crystal	space group	functional	lowest optical phonon at the zone centre (negative if imaginary) [cm⁻¹]
Cu4 La1 Pd1	F-43m, #216	PET-MAD-S 1.6 (machine-learned potential)	81.94